Computed values

r²SCAN+rVV10 run on RbVP2S7 (C2) finished: atomic volume = 23.8 Å³ per atom
hybrid DFT (HSE06) run on AgAuGa2O4 (R-3m) finished: computed bandgap = 0.81 eV
DFT (r2SCAN) run on europium oxyhydroxide (R-3m) (remark: the magnetic order is undecided) finished: ferromagnetic stabilization energy relative to the lowest competing magnetic order = 0.1 meV per magnetic atom
r²SCAN+U+rVV10 run on Mn(BF4)F2 (P-1) (remark: the magnetic order is undecided) finished: maximum local magnetic moment = 3.31 Bohr magnetons, net magnetization = 0.50 T, ferromagnetic stabilization energy relative to the lowest competing magnetic order = 0.0 meV per magnetic atom
r²SCAN+rVV10 run on Co3Ti3SbTe3 (R3m) finished: net spin moment = 0.00 μB per atom
r²SCAN+U run on CrWF6 (R3) finished: mass density = 5.16 g/cm3, energy above the lowest-energy combination of other phases = 104 meV atom⁻¹
r²SCAN+rVV10 run on Tl2HgTe2 (Pbam) finished: mass density = 8.39 g/cm3, energy above the lowest-energy combination of other phases = 57 meV atom⁻¹, E_coh = 2.31 eV/atom
DFT (r2SCAN) run on CsSmSe2 (P63/mmc) finished: atomic volume = 33.9 Å³ per atom
DFT (r2SCAN) run on Ba2CuRuO6 (I4/mmm) finished: atomic volume = 13.1 Å³ per atom
hybrid DFT (HSE06) run on BaSrHf2O6 (Imm2) finished: net spin moment = 0.00 μB per atom
DFT (r2SCAN) run on LaPdZn (P-62m) finished: net spin moment = 0.00 μB per atom
r²SCAN+rVV10 run on AgAlSi2P4 (I-42m) finished: energy above the lowest-energy combination of other phases = 36 meV atom⁻¹
r²SCAN+rVV10 run on PdSeS (P21/c) finished: atomic volume = 20.7 Å³ per atom
DFT (r2SCAN) run on RbLiFeTe2 (I-4m2) finished: mass density = 4.49 g/cm3, energy above the lowest-energy combination of other phases = 33 meV atom⁻¹, E_coh = 3.11 eV/atom
DFT-PBE run on LaCuPdO4 (C2/c) finished: ΔEf = -1.61 eV/atom
hybrid DFT (HSE06) run on barium zincate (P3121) finished: ΔEf = -2.11 eV/atom
DFT-PBE run on KNaFe2O4 (Pc) finished: mass density = 3.17 g/cm3, E_coh = 4.54 eV/atom
DFT (r2SCAN) run on B19 TiPt (Pmma) finished: mass density = 13.07 g/cm3
DFT (r2SCAN) run on Ru8B7P (Amm2) finished: atomic volume = 10.5 Å³ per atom
DFT-PBE run on TaNbB2 (Pmmn) finished: net spin moment = 0.00 μB per atom
a learned potential, which relaxed it where DFT didn't run on NaCuFe2O4 (P21) finished: relaxed volume (MLIP only) = 12.52 Å³ per atom, E_form (relaxed and evaluated with an ML potential) = -1.480 eV/atom, MLIP E_hull (MLIP-relaxed structure) = 96 meV atom⁻¹
hybrid DFT (HSE06) run on CsCdAlTe3 (C2221) finished: computed lowest direct bandgap = 2.74 eV
DFT (r2SCAN) run on Co5Au (P4/nmm) finished: mass density = 11.23 g/cm3, energy above the lowest-energy combination of other phases = 55 meV atom⁻¹, E_coh = 4.46 eV/atom, total DOS at the Fermi energy = 0.84 per eV per atom
DFT-PBE run on LaNi4Pd (Cmmm) finished: maximum local magnetic moment = 0.39 Bohr magnetons, net magnetization = 0.16 T, spin polarization ratio at the Fermi energy (absolute value) = 49 %, ferromagnetic stabilization energy relative to the lowest competing magnetic order = 6 meV per magnetic atom